First-principles data

At the MACE-MPA-0 (machine-learned potential) level, an Ag_Rh center in RhIrHfSc in F-43m (substitution level 1/8) shows a ΔE_sub of 1.76 eV.